Computed values

NiTe₂Se₂ (C2/m, no. 12) by r²SCAN+rVV10 => density of states at the Fermi level with spin-orbit coupling 0.43 per eV per atom
HgY (Pm-3m, no. 221) by r2SCAN => density of states at the Fermi level with spin-orbit coupling 0.66 per eV per atom